DFT results

Calculations on the (001) surface of VNiGe (space group P21/m) (20.1 Å film) with DFT (PBEsol) yield a density of states within about 0.2 eV of the Fermi energy of 0.709 states/eV per atom.